CsEr2Cu3Se5 (space group Cmcm); r²SCAN (remark: 4f levels left out); gap slope with pressure: -43.0 meV/GPa; theoretical gap slope with log volume: 2.20 eV; theoretical least direct gap slope with log volume: 0.24 eV; hydrostatic bulk modulus: 51.2 GPa
Ba2 O28 S8 Si1 (space group P2₁/c); r²SCAN; gap slope with pressure: 68.7 meV/GPa; theoretical gap slope with log volume: -1.28 eV; theoretical least direct gap slope with log volume: -1.28 eV; hydrostatic bulk modulus: 18.7 GPa
RbCuZrS3 (space group Cmcm); r²SCAN; gap slope with pressure: -6.3 meV/GPa; theoretical gap slope with log volume: 0.25 eV; theoretical least direct gap slope with log volume: 0.25 eV; hydrostatic bulk modulus: 39.9 GPa
Cr1 O6 Ti1 V2 (space group R3); r2SCAN+U; gap slope with pressure: 1.6 meV/GPa; theoretical gap slope with log volume: -0.35 eV; theoretical least direct gap slope with log volume: 0.18 eV; log moment slope with log volume: 0.36; hydrostatic bulk modulus: 217 GPa